First-principles data

Q: What does r2SCAN give for an O atom (neighbours Ga at 1.90 Å (which has 4 O), Ga at 1.98 Å (5 O), In at 2.20 Å (5 O), In at 2.23 Å (5 O); 2.24 Å from the defect) at an O vacancy (charge +2; the missing O was bonded to 3 In; nearest metals In at 1.9 Å, In at 2.3 Å, In at 2.3 Å, Ga at 3.0 Å and Ga at 3.5 Å) in amorphous InGaZnO₄ quenched at 3 K/ps (remark: not checked against measurements; a learned potential made the glass; without the cell's charged background, about 0.2 eV higher per unit of positive charge; with the core hole its sign may differ)?
A: The initial-state O 1s binding-energy shift (relative to its element's mean in the defect-free film) is 0.79 eV and the initial-state O 1s binding-energy shift (relative to the same atom without the defect) is 1.03 eV.